DFT results

CH2CH* + O* → C2H2* + OH* step on the (10-15) surface of Ru
functional: r2SCAN+rVV10//rev-vdW-DF2
remark: the same calculation in rev-vdW-DF2 missed its lab check
activation energy relative to the separately adsorbed reactants: 1.41 eV